Computed values

- clean Al(111), reacted Si2Cl6 (split into Cl5Si2 (on Al) and Cl (on Al)), surface coverage 0.91 nm⁻²: r²SCAN on r²SCAN+rVV10 geometries (remark: other products may be lower) electron work function (EWF) with adsorbate 4.93 eV
- Ru(0001) slab with an ordered (2×2) overlayer of O adatoms in threefold hcp positions (¼ monolayer), adsorbed product of the step MeOH → OMe* + H* (MeOH dissociates at a bond to H), surface coverage 0.99 nm⁻²: r²SCAN on r²SCAN+rVV10 geometries (remark: the product may have lower forms) electron work function (EWF) with adsorbate 4.67 eV
- clean W(110), adsorbed product of the step N2H4 → NH2* + NH2* (N2H4 dissociates at its N-N bond), surface coverage 0.88 nm⁻²: r²SCAN on r²SCAN+rVV10 geometries (remark: the product may have lower forms) electron work function (EWF) with adsorbate 4.23 eV
- clean Cu(111), intact adsorbed Co(CO)3(NO), surface coverage 1.14 nm⁻²: r²SCAN on r²SCAN+rVV10 geometries electron work function (EWF) with adsorbate 5.26 eV